{"formula": "Fe-Pt-Pd compound FePt4Pd3", "sg": "I4/mmm, #139", "xc": "r2SCAN+SOC", "calculated band gap [eV]": 0.0}
{"formula": "W2ReS4Se2", "sg": "Cm", "case": "at 4 GPa", "xc": "r2SCAN+D3(BJ)", "calculated band gap [eV]": 0.0}
{"formula": "cubic potassium cadmium fluoride", "case": "on the lattice of RbCdF3", "xc": "GW (G₀W₀@r2SCAN)", "calculated band gap [eV]": 6.4}
{"formula": "magnesium metasilicate (MgSiO3)", "sg": "P2_1/c, #14", "case": "+2% biaxial strain in the (100) plane", "xc": "optB86b-vdW", "calculated band gap [eV]": 4.9, "lab value": "unstrained MgSiO3 (enstatite, Pbca): band gap = 8.8 eV (300 K, normal-incidence specular reflectance)"}